arsenopyrite-type FeAsTe by r2SCAN meta-GGA → u_rms(Te) along a at 298 K 0.061 Å, u_rms(Te) along b at 298 K 0.059 Å, rms thermal displacement of Te atoms parallel to c at 298 K 0.060 Å